Crystal & System & Theory & Remark & Molecular adsorption energy (negative if bound) [eV] \\
\hline
bare TiN(100) slab & Mo(C6H6)2 adsorbed on a full inhibitor layer of aniline (bound by aniline → C6H6N* + ½ H2; 4.5 per nm²), 1.78 nm² cell & r2SCAN+rVV10 & not checked against measurements; a structure isn't fully relaxed & -0.61 \\